Calculated properties

interfacial Cl in coherently matched Rh(111)/Ru(0001), most stable site, one solute atom per 0.75 nm², matched at 1:1 surface cells, rotated by 0°, Ru strained by -0.6% and -0.6% by r2SCAN (remark: an idealized interface, with no sites tried inside the Ru) -> shortest Cl-Rh distance from the solute 2.37 Å, Bader charge of the Cl solute -0.42 e, Voronoi volume of the Cl solute 14.4 Å³
Cl-for-Rh substitution at the Σ5 (310)[001] symmetric tilt grain boundary in RhAl of CsCl type, most stable site, one solute atom per 0.84 nm² by r2SCAN -> shortest Cl-Rh distance from the solute 2.32 Å, shortest Cl-Al distance from the solute 2.34 Å, Bader charge of the Cl solute -0.88 e, Voronoi volume of the Cl solute 16.3 Å³
Cl at the Σ5 (001) twist grain boundary in fcc Rh, most stable site, one solute atom per 0.72 nm² by r2SCAN -> shortest Cl-Rh distance from the solute 2.26 Å, Bader charge of the Cl solute -0.41 e, Voronoi volume of the Cl solute 15.3 Å³